{"formula": "Rb2TcI4Br2", "sg": "C2/m", "xc": "r2SCAN+rVV10", "hole effective mass along the b axis [m_e]": 0.61, "hole effective mass mh* normal to the (001) plane [m_e]": 0.64, "hole effective mass along the a axis [m_e]": 12}
{"formula": "BiPdSnO6", "sg": "P-31c", "xc": "DFT (r2SCAN)", "oxygen electric field gradient (Vzz) [×10²¹ V/m²]": -13.1, "EFG asymmetry (O)": 0.65, "absolute value of eQV_zz/h at the oxygen nucleus [MHz]": 8.13, "highest nuclear quadrupole resonance frequency of oxygen [MHz]": 2.28}
{"formula": "Cu2HfS3", "sg": "P21/m", "xc": "r2SCAN+rVV10 shifted to the HSE06 gap", "index of refraction at 33° to the a-axis for a wavelength of 589 nm": 2.79, "refractive index for 589 nm light polarised parallel to the b-axis": 3.23, "principal index of refraction at λ = 589 nm with vibration direction 41° from c": 3.44}
{"formula": "RbKMnF6", "sg": "F-43m", "xc": "r2SCAN+U", "formation enthalpy [eV/atom]": -2.93}